First-principles data

Crystal	Case	Theory	Remark	Mean optical permittivity
tin-doped ZrO₂, monoclinic P21/c polymorph, 6.25% cation-site doping	stress-free, one quasi-random Zr30Sn2O64 cell	r2SCAN+rVV10	not checked against measurements	4.87
monoclinic (P21/c) Hf0.5Zr0.5O2 with Tm on 18.8% of the cation sites and compensating vacancies on 4.69% of the O sites	stress-free, one quasi-random Hf13Zr13Tm6O61 cell	r2SCAN+rVV10	not checked against measurements	4.51